With r²SCAN+rVV10, we obtain for the reaction In-O + HCl → In-Cl + H-O of one molecule with one In-O bond in InGaZnO4 with an amorphous structure (single typical site, bond length 2.2 Å, first shell of target In: 5 O, of leaving O: 2 Zn and 2 In, angles to the bond at O: 103°, 104°, 105°) (remark: this method missed its lab check on reaction energies; a learned potential made the glass; other bonds change too; the search is unsure in glasses with a metal; the molecule falls apart with no barrier) a reaction Gibbs energy at 25 °C and 1 bar partial pressure of each gas of 1.36 eV, a reaction Gibbs energy at 400 °C and 1 bar partial pressure of each gas of 1.96 eV and a reaction Gibbs energy at 900 °C and 1 bar partial pressure of each gas of 2.74 eV.

With r²SCAN+rVV10, we obtain for the reaction Si-C + CH3OH → Si-OCH3 + H-C of one molecule with one Si-C bond in amorphous Si28B24N54C8H10 cell representing SiBCN with 8 at.% H (at a typical Si–C linkage of 1.81 Å, target Si bonded to 2 N and 2 C, leaving C to 2 B and 2 Si, with Si–C–X angles of 81°, 104° and 132°) (remark: this method missed its lab check on reaction energies; the glass is a bond-switching model; other bonds change too; this glass's gap and easiest reactions may be those of defects; the attacked bond doesn't fully break) a reaction Gibbs energy at 25 °C and 1 bar partial pressure of each gas of 2.57 eV, a reaction Gibbs energy at 400 °C and 1 bar partial pressure of each gas of 3.28 eV and a reaction Gibbs energy at 900 °C and 1 bar partial pressure of each gas of 4.18 eV.

Calculations on the reaction W-O + NH3 → W-NH2 + H-O of one molecule with one W-O bond in WO3 with an amorphous structure (representative 1.69 Å W–O bond, attacked W with 6 O neighbours, leaving O with 1 W neighbours) with r²SCAN+rVV10 (remark: this method missed its lab check on reaction energies; a learned potential made the glass; its cells are open ones, with large voids; the search is unsure in glasses with a metal; the attacked bond doesn't fully break) yield a reaction Gibbs energy at 25 °C and 1 bar partial pressure of each gas of 0.64 eV, a reaction Gibbs energy at 400 °C and 1 bar partial pressure of each gas of 1.25 eV and a reaction Gibbs energy at 900 °C and 1 bar partial pressure of each gas of 2.02 eV.

Calculations on the reaction Al-O + HBr → Al-Br + H-O of one molecule with one Al-O bond in Al3O3N with an amorphous structure (cleavage of one typical 1.76 Å bond between the attacked Al (bonded to 2 O, 2 N) and O (bonded to 3 Al, at 93° and 137° to the cleaved bond)) with r²SCAN+rVV10 (remark: this method missed its lab check on reaction energies; a learned potential made the glass; other bonds change too; the search is unsure in glasses with a metal; the attacked bond doesn't fully break) yield a reaction Gibbs energy at 25 °C and 1 bar partial pressure of each gas of 3.62 eV, a reaction Gibbs energy at 400 °C and 1 bar partial pressure of each gas of 4.24 eV and a reaction Gibbs energy at 900 °C and 1 bar partial pressure of each gas of 5.05 eV.

Calculations on the reaction Ga-O + NH3 → Ga-NH2 + H-O of one molecule with one Ga-O bond in amorphous Ga2O3 (at one 1.88 Å bond picked as typical, with the attacked Ga bonded to 4 O, and the leaving O to 3 Ga at angles of 123° and 136° to the bond) with r²SCAN+rVV10 (remark: this method missed its lab check on reaction energies; a learned potential made the glass; other bonds change too; the search is unsure in glasses with a metal; the attacked bond doesn't fully break) yield a reaction Gibbs energy at 25 °C and 1 bar partial pressure of each gas of 0.99 eV, a reaction Gibbs energy at 400 °C and 1 bar partial pressure of each gas of 1.65 eV and a reaction Gibbs energy at 900 °C and 1 bar partial pressure of each gas of 2.49 eV.

With r²SCAN+rVV10, we obtain for the reaction Si-O + CH3OH → Si-OCH3 + H-O of one molecule with one Si-O bond in porous organosilicate glass (SiCOH) with a CH3:Si ratio of 2:3 (Si27C18O45H54 model) (one bond selected for low E_TS, r = 1.64 Å, θ(Si–O–Si) = 128°, nearest neighbors of attacked Si: 3 O and 1 C, of leaving O: 2 Si) (remark: this method missed its lab check on reaction energies; the glass is a bond-switching model) a reaction Gibbs energy at 25 °C and 1 bar partial pressure of each gas of 0.18 eV, a reaction Gibbs energy at 400 °C and 1 bar partial pressure of each gas of 0.80 eV and a reaction Gibbs energy at 900 °C and 1 bar partial pressure of each gas of 1.57 eV.

Calculations on the reaction Si-Si + HCl → Si-Cl + H-Si of one molecule with one Si-Si bond in silicon-rich a-SiN:H ([H] = 13 at.%, cell composition Si52N56H16) (selected typical bond: 2.44 Å, target Si coordination: 3 N and 1 Si, leaving Si coordination: 3 N and 1 Si, angles to the bond at the leaving atom: 90°, 114°, 119°) with r²SCAN+rVV10 (remark: this method missed its lab check on reaction energies; the glass is a bond-switching model) yield a reaction Gibbs energy at 25 °C and 1 bar partial pressure of each gas of 2.16 eV, a reaction Gibbs energy at 400 °C and 1 bar partial pressure of each gas of 2.80 eV and a reaction Gibbs energy at 900 °C and 1 bar partial pressure of each gas of 3.63 eV.

Calculations on the reaction Mg-O + HF → Mg-F + H-O of one molecule with one Mg-O bond in CaMgSi2O6 with an amorphous structure (at one 1.92 Å bond picked for a low transition state, with the attacked Mg bonded to 5 O, and the leaving O to 1 Si, 1 Mg and 1 Ca at angles of 119° and 131° to the bond) with r²SCAN+rVV10 (remark: this method missed its lab check on reaction energies; a learned potential made the glass; other bonds change too; the search is unsure in glasses with a metal; the molecule falls apart with no barrier; the attacked bond doesn't fully break) yield a reaction Gibbs energy at 25 °C and 1 bar partial pressure of each gas of -1.08 eV, a reaction Gibbs energy at 400 °C and 1 bar partial pressure of each gas of -0.50 eV and a reaction Gibbs energy at 900 °C and 1 bar partial pressure of each gas of 0.24 eV.

With r²SCAN+rVV10, we obtain for the reaction Sn-O + H2 → Sn-H + H-O of one molecule with one Sn-O bond in ZnSnO3 with an amorphous structure (one representative scissile bond (2.18 Å), attacked Sn centre bound to 6 O, leaving-group O bound to 1 Zn and 2 Sn at 96° and 118° to the scissile bond) (remark: this method missed its lab check on reaction energies; a learned potential made the glass; the search is unsure in glasses with a metal; reducing the cations instead may be far more favourable; the molecule falls apart with no barrier) a reaction Gibbs energy at 25 °C and 1 bar partial pressure of each gas of 1.79 eV, a reaction Gibbs energy at 400 °C and 1 bar partial pressure of each gas of 2.29 eV and a reaction Gibbs energy at 900 °C and 1 bar partial pressure of each gas of 2.97 eV.

Calculations on the reaction Al-O + H2 → Al-H + H-O of one molecule with one Al-O bond in HfAl2O5 with an amorphous structure (for a representative 1.79 Å bond between the Al under attack (bound to 4 O) and the leaving-group O (bound to 1 Al and 2 Hf, at 120° and 128° to the bond)) with r²SCAN+rVV10 (remark: this method missed its lab check on reaction energies; a learned potential made the glass; other bonds change too; the search is unsure in glasses with a metal; the attacked bond doesn't fully break) yield a reaction Gibbs energy at 25 °C and 1 bar partial pressure of each gas of 2.52 eV, a reaction Gibbs energy at 400 °C and 1 bar partial pressure of each gas of 3.02 eV and a reaction Gibbs energy at 900 °C and 1 bar partial pressure of each gas of 3.70 eV.

With r²SCAN+rVV10, we obtain for the reaction Ge-Ge + H2O → Ge-OH + H-Ge of one molecule with one Ge-Ge bond in GeSe with an amorphous structure (attack at Ge bearing 2 Se and 2 Ge, leaving Ge bearing 2 Se and 2 Ge at 99°, 108° and 140° to the reacting bond, one 2.65 Å bond chosen for low transition-state energy) (remark: this method missed its lab check on reaction energies; a learned potential made the glass) a reaction Gibbs energy at 25 °C and 1 bar partial pressure of each gas of 1.01 eV, a reaction Gibbs energy at 400 °C and 1 bar partial pressure of each gas of 1.60 eV and a reaction Gibbs energy at 900 °C and 1 bar partial pressure of each gas of 2.32 eV.

Calculations on the reaction Se-Se + HF → Se-F + H-Se of one molecule with one Se-Se bond in amorphous As2Se3 (at one 2.33 Å bond picked as typical, with the attacked Se bonded to 1 Se and 1 As, and the leaving Se to 1 Se and 1 As at an angle of 103° to the bond) with r²SCAN+rVV10 (remark: this method missed its lab check on reaction energies; a learned potential made the glass) yield a reaction Gibbs energy at 25 °C and 1 bar partial pressure of each gas of 1.77 eV, a reaction Gibbs energy at 400 °C and 1 bar partial pressure of each gas of 2.25 eV and a reaction Gibbs energy at 900 °C and 1 bar partial pressure of each gas of 2.87 eV.

Calculations on the reaction La-O + CH3OH → La-OCH3 + H-O of one molecule with one La-O bond in LaAlO3 with an amorphous structure (a single bond of length 2.45 Å selected for low TS energy, target La bound to 7 O, departing O bound to 1 Al plus 2 La at 96° and 122° from the bond) with r²SCAN+rVV10 (remark: this method missed its lab check on reaction energies; a learned potential made the glass; other bonds change too; the search is unsure in glasses with a metal; the molecule falls apart with no barrier; the attacked bond doesn't fully break; includes a lasting rearrangement of the glass) yield a reaction Gibbs energy at 25 °C and 1 bar partial pressure of each gas of 0.44 eV, a reaction Gibbs energy at 400 °C and 1 bar partial pressure of each gas of 1.19 eV and a reaction Gibbs energy at 900 °C and 1 bar partial pressure of each gas of 2.16 eV.

With r²SCAN+rVV10, we obtain for the reaction Si-O + HCl → Si-Cl + H-O of one molecule with one Si-O bond in amorphous SiO2 (densified) (attack on Si bonded to 4 O, cleaving one typical 1.62 Å bond to O that bridges 2 Si at 137°) (remark: this method missed its lab check on reaction energies; the glass is a bond-switching model) a reaction Gibbs energy at 25 °C and 1 bar partial pressure of each gas of 2.50 eV, a reaction Gibbs energy at 400 °C and 1 bar partial pressure of each gas of 3.09 eV and a reaction Gibbs energy at 900 °C and 1 bar partial pressure of each gas of 3.83 eV.

Calculations on the reaction Si-O + HCl → Si-Cl + H-O of one molecule with one Si-O bond in Al2SiO5 with an amorphous structure (attack on Si bonded to 4 O, cleaving one typical 1.63 Å bond to O that bridges 2 Si at 137°) with r²SCAN+rVV10 (remark: this method missed its lab check on reaction energies; a learned potential made the glass; other bonds change too; the search is unsure in glasses with a metal; includes a lasting rearrangement of the glass) yield a reaction Gibbs energy at 25 °C and 1 bar partial pressure of each gas of 1.86 eV, a reaction Gibbs energy at 400 °C and 1 bar partial pressure of each gas of 2.43 eV and a reaction Gibbs energy at 900 °C and 1 bar partial pressure of each gas of 3.14 eV.

Calculations on the reaction Hf-O + HCl → Hf-Cl + H-O of one molecule with one Hf-O bond in Hf2Si2O5N2 with an amorphous structure (at one 2.02 Å bond picked for a low transition state, with the attacked Hf bonded to 3 O and 2 N, and the leaving O to 1 Si and 1 Hf at an angle of 104° to the bond) with r²SCAN+rVV10 (remark: this method missed its lab check on reaction energies; a learned potential made the glass; the search is unsure in glasses with a metal; the attacked bond doesn't fully break) yield a reaction Gibbs energy at 25 °C and 1 bar partial pressure of each gas of 0.56 eV, a reaction Gibbs energy at 400 °C and 1 bar partial pressure of each gas of 1.13 eV and a reaction Gibbs energy at 900 °C and 1 bar partial pressure of each gas of 1.87 eV.

Calculations on the reaction Si-O + H2S → Si-SH + H-O of one molecule with one Si-O bond in amorphous Si40O40N18C10H14 cell representing SiOCN with 11 at.% H (representative scissile bond of 1.62 Å, attacked Si center bearing 3 O and 1 N, departing O 2-fold coordinated by Si with a bond angle of 120°) with r²SCAN+rVV10 (remark: this method missed its lab check on reaction energies; the glass is a bond-switching model; the attacked bond doesn't fully break) yield a reaction Gibbs energy at 25 °C and 1 bar partial pressure of each gas of 2.49 eV, a reaction Gibbs energy at 400 °C and 1 bar partial pressure of each gas of 3.12 eV and a reaction Gibbs energy at 900 °C and 1 bar partial pressure of each gas of 3.91 eV.

Calculations on the reaction S-S + H2O → S-OH + H-S of one molecule with one S-S bond in GeS2 with an amorphous structure (at a representative 2.02 Å bond whose attacked S binds 1 S and 1 Ge and whose leaving S binds 1 S and 1 Ge at 105° to the bond) with r²SCAN+rVV10 (remark: this method missed its lab check on reaction energies; a learned potential made the glass) yield a reaction Gibbs energy at 25 °C and 1 bar partial pressure of each gas of 1.07 eV, a reaction Gibbs energy at 400 °C and 1 bar partial pressure of each gas of 1.62 eV and a reaction Gibbs energy at 900 °C and 1 bar partial pressure of each gas of 2.31 eV.

With r²SCAN+rVV10, we obtain for the reaction Ti-O + HBr → Ti-Br + H-O of one molecule with one Ti-O bond in TiO2 with an amorphous structure (one site selected for a low-lying transition state and product, d(Ti–O) = 2.08 Å, ∠Ti–O–Ti = 143°, attacked Ti with 5 O neighbors, leaving O with 2 Ti) (remark: this method missed its lab check on reaction energies; a learned potential made the glass; other bonds change too; the search is unsure in glasses with a metal; the molecule falls apart with no barrier; the attacked bond doesn't fully break) a reaction Gibbs energy at 25 °C and 1 bar partial pressure of each gas of 0.08 eV, a reaction Gibbs energy at 400 °C and 1 bar partial pressure of each gas of 0.67 eV and a reaction Gibbs energy at 900 °C and 1 bar partial pressure of each gas of 1.42 eV.

Calculations on the reaction Si-O + HCl → Si-Cl + H-O of one molecule with one Si-O bond in BPSG with an atomic ratio B:P:Si = 3:2:14 (modeled as Si28B6P4O75) (one bond selected for low E_TS, r = 1.62 Å, CN(attacked Si) = 4 O, CN(leaving O) = 2 Si, θ(Si–O–Si) = 137°) with r²SCAN+rVV10 (remark: this method missed its lab check on reaction energies; the glass is a bond-switching model) yield a reaction Gibbs energy at 25 °C and 1 bar partial pressure of each gas of 1.09 eV, a reaction Gibbs energy at 400 °C and 1 bar partial pressure of each gas of 1.66 eV and a reaction Gibbs energy at 900 °C and 1 bar partial pressure of each gas of 2.39 eV.

With r²SCAN+rVV10, we obtain for the reaction Si-Si + CH3OH → Si-OCH3 + H-Si of one molecule with one Si-Si bond in hydrogenated amorphous silicon, with 10% H (modelled as H12Si108) (at one 2.38 Å bond picked as typical, with the attacked Si bonded to 4 Si, and the leaving Si to 4 Si at angles of 96°, 110° and 131° to the bond) (remark: this method missed its lab check on reaction energies; a learned potential made the glass; some cells of the glass have a lower form; the search may have missed a lower form) a reaction Gibbs energy at 25 °C and 1 bar partial pressure of each gas of 2.37 eV, a reaction Gibbs energy at 400 °C and 1 bar partial pressure of each gas of 3.08 eV and a reaction Gibbs energy at 900 °C and 1 bar partial pressure of each gas of 3.96 eV.